Computed values

When B solute at the Σ9 (114)[1-10] STGB in fcc Rh (with 0.82 solute atoms per square nanometre) is calculated with r2SCAN (remark: this method missed its lab check), the segregation energy from its most stable site in bulk Rh (negative if bound) (most stable site) is -0.62 eV.

When Al migration along the N-terminated Rh(111)/TiN(111) coincidence interface (commensurate 16:13 interface supercell, rotated 13.9°, TiN strained -0.4%/-0.4%) is calculated with r2SCAN (remark: this method missed its lab check; an idealized interface), the segregation energy from its most stable site in bulk Rh (negative if bound) is -0.26 eV.

We ran r2SCAN on diffusion of W in the plane of the coincidence interface of Rh(111) with Si-terminated 3C-SiC(111) (commensurate 4:3 interface supercell, rotated 30°, SiC strained 0.7%/0.7%) (remark: this method missed its lab check; an idealized interface) and found that its segregation energy from its most stable site in bulk Rh (negative if bound) is -0.07 eV.

When bismuth interfacial diffusion at the coincidence-lattice interface of Rh(111) against O-terminated SiO2 α-quartz (0001) (commensurate 13:4 interface supercell, rotated 13.9°, SiO2 strained -1.5%/-1.5%) is calculated with RPBE (remark: the same calculation in r2SCAN missed its lab check; an idealized interface; metastable, as the host can rebuild around the defect; the defect probably lies lower away from the interface), the segregation energy from its most stable site in bulk Rh (negative if bound) is -1.87 eV.